Calculated properties

With PW91, we obtain for fcc Li a computed energy gap of 0.00 eV. Measurements on Li (bcc, Im-3m) find a band gap of 0 eV (a metal, no gap).